[LDA] orthorhombic TiNiSi, neutral Si_Ni center, periodic cell with 24 atoms: density of electronic states g(E) within roughly 0.4 eV on either side of the Fermi level = 0.595 states/eV per atom
[HSE06] Nb5Al [No. 12], Ga_Al center, on 1 of 4 sublattice sites: density of electronic states g(E) within roughly 0.4 eV on either side of the Fermi level = 0.733 states/eV per atom
[r2SCAN] C49 titanium disilicide, Mo_Ti center, dopant: Mo, 25%: density of electronic states g(E) within roughly 0.4 eV on either side of the Fermi level = 0.382 states/eV per atom
[TM] V7Rh [No. 229], Ru_Rh center, on 1 of 4 sublattice sites: density of electronic states g(E) within roughly 0.4 eV on either side of the Fermi level = 1.266 states/eV per atom